First-principles data

With DFT-PBEsol, we obtain for an Ir3HfCa2(10-10) slab (P63/mmc, #194) (slab thickness = 14.7 Å) (remark: doubtful) a N(E) within ~0.2 eV of EF of 0.682 states/eV per atom.
With DFT-HSE06, we obtain for an AlRu2Sc3(1 0 1) slab (P4/mmm, #123) (slab thickness = 9.2 Å) a N(E) within ~0.2 eV of EF of 0.539 states/eV per atom.
With DFT-HSE06, we obtain for a GaZn3Sr3(1 1 0) slab (P-1, #2) (slab thickness = 8.4 Å) a N(E) within ~0.2 eV of EF of 0.569 states/eV per atom.
With r2SCAN+rVV10+SOC, we obtain for an AgW7(0 1 0) slab (Cmmm, #65) (slab thickness = 4.4 Å) a N(E) within ~0.2 eV of EF of 0.767 states/eV per atom.
Calculations on In3Pd2PtY3 (P-62m, #189) with DFT-PBEsol yield a N(E) within ~0.2 eV of EF of 0.746 states/eV per atom.
Calculations on an AgAuPdY(1 0 0) slab (I-4m2, #119) (slab thickness = 4.2 Å) with MS1 (remark: doubtful) yield a N(E) within ~0.2 eV of EF of 0.417 states/eV per atom.
Calculations on SnCoTcTi (F-43m, #216) with DFT (LDA) yield a N(E) within ~0.2 eV of EF of 0.260 states/eV per atom and a ⟨vF⟩ of 2.003 10⁵ m/s.
Calculations on an In2Cu2Sb(1 0 0) slab (C2/m, #12) (slab thickness = 4.3 Å) with TASK yield a N(E) within ~0.2 eV of EF of 0.650 states/eV per atom.
With DFT-PBEsol, we obtain for a Pd8NbTi2(0 0 1) slab (C2/m, #12) (slab thickness = 12.0 Å) a N(E) within ~0.2 eV of EF of 0.606 states/eV per atom.
With DFT-HSE06, we obtain for the (010) surface of Na2Cu2CrTe4 (C2/m) (7.9 Å film) a N(E) within ~0.2 eV of EF of 0.125 states/eV per atom, a spin polarization ratio near the Fermi energy of 98.25 % and a largest single-site spin moment (m_max) of 3.694 μB.
Calculations on an Au3Pt(1 0 0) slab (I4/mmm, #139) (slab thickness = 6.2 Å) with DFT-HSE06 yield a N(E) within ~0.2 eV of EF of 0.255 states/eV per atom.
Calculations on the (110) surface of B2 ScZn (Pm-3m) (4.7 Å film) with DFT (LDA) yield a N(E) within ~0.2 eV of EF of 1.531 states/eV per atom.
With DFT-HSE06, we obtain for a (11-20) film of MgScIr2Ga2 (about 9 Å thick, with Al for the outermost Ga) (remark: doubtful) a N(E) within ~0.2 eV of EF of 0.294 states/eV per atom.
With DFT-PBEsol, we obtain for a CoCuCsS2(1 0 0) slab (I-4m2, #119) (slab thickness = 5.7 Å) a N(E) within ~0.2 eV of EF of 0.552 states/eV per atom and a largest single-site spin moment (m_max) of 1.942 μB.
With DFT-PBEsol, we obtain for a RhRuBaP2(1 0 0) slab (I-4m2, #119) (slab thickness = 7.9 Å) a N(E) within ~0.2 eV of EF of 0.638 states/eV per atom.
With DFT-PBEsol, we obtain for InAg2MgBa (I-4m2, #119) a N(E) within ~0.2 eV of EF of 0.566 states/eV per atom.
With DFT-r2SCAN, we obtain for a (110)-oriented slab of Al2NiTa (roughly 8 angstroms thick, using the ordered phase's crystallographic axes, outermost aluminum atoms replaced by germanium) (remark: doubtful) a N(E) within ~0.2 eV of EF of 0.343 states/eV per atom.
Calculations on a V2TaGe6(0 0 1) slab (C222, #21) (slab thickness = 19.8 Å) with DFT-r2SCAN yield a N(E) within ~0.2 eV of EF of 0.475 states/eV per atom, a spin polarization ratio near the Fermi energy of 14.85 % and a largest single-site spin moment (m_max) of 2.047 μB.
With DFT-r2SCAN, we obtain for a (10-10)-oriented slab of Zn6Zr2Sc (~13 Å thick ({11-20} of the parent hexagonal lattice)) a N(E) within ~0.2 eV of EF of 0.868 states/eV per atom.
Calculations on BaTeSe (Imm2, #44) with DFT-r2SCAN yield a N(E) within ~0.2 eV of EF of 0.195 states/eV per atom.
Calculations on a (10-11)-oriented slab of SnFe3Ge (roughly 8 angstroms thick, using the ordered phase's crystallographic axes, outermost iron atoms replaced by osmium) with DFT-PBEsol yield a N(E) within ~0.2 eV of EF of 0.688 states/eV per atom, a spin polarization ratio near the Fermi energy of 5.05 % and a largest single-site spin moment (m_max) of 2.018 μB.
Calculations on the (110) surface of Ta3WMo2 (P4/mmm) (9.0 Å film) with DFT-r2SCAN yield a N(E) within ~0.2 eV of EF of 0.807 states/eV per atom.
With rVV10, we obtain for the (11-20) surface plane of titanium digermanide (TiGe2) (P6222, #180) (slab thickness = 10.6 Å) a N(E) within ~0.2 eV of EF of 0.656 states/eV per atom.
Calculations on a niobium gallium carbide MAX phase(11-20) slab (slab thickness = 6.2 Å) with DFT-PBEsol (remark: doubtful) yield a N(E) within ~0.2 eV of EF of 0.662 states/eV per atom.
With DFT (LDA), we obtain for a GaZnAg2Sc4(11-20) slab (R-3m, #166) (slab thickness = 9.5 Å) a N(E) within ~0.2 eV of EF of 1.128 states/eV per atom.
With DFT-PBEsol, we obtain for Ru3TaGe2 (P4/mmm, #123) a N(E) within ~0.2 eV of EF of 0.569 states/eV per atom, a GH of 87.17 GPa, an aggregate Young's modulus Y (VRH) of 234.6 GPa, a c11 of 389.7 GPa, a c12 of 161.5 GPa and a c13 of 200.8 GPa.
Calculations on a Ni2RuW(1 0 0) slab (I-4m2, #119) (slab thickness = 5.5 Å) with DFT-HSE06 yield a N(E) within ~0.2 eV of EF of 0.704 states/eV per atom.
Calculations on an In2Ni2Ca(1 0 0) slab (I4/mmm, #139) (slab thickness = 4.3 Å) with v2-sregTM yield a N(E) within ~0.2 eV of EF of 0.729 states/eV per atom.
Calculations on a Cu3Ni(0 0 1) slab (Pmmn, #59) (slab thickness = 4.3 Å) with HSE12s yield a N(E) within ~0.2 eV of EF of 0.324 states/eV per atom.
Calculations on a NbSi(0 0 1) slab (P213, #198) (slab thickness = 7.5 Å) with DFT-r2SCAN yield a N(E) within ~0.2 eV of EF of 0.548 states/eV per atom.
Calculations on a Ni2CoMo(1 0 0) slab (I4/mmm, #139) (slab thickness = 8.7 Å) with DFT-PBEsol yield a N(E) within ~0.2 eV of EF of 1.168 states/eV per atom.
Calculations on a hcp gold(11-20) slab (slab thickness = 7.1 Å) with DFT-PBEsol (remark: doubtful) yield a N(E) within ~0.2 eV of EF of 0.280 states/eV per atom.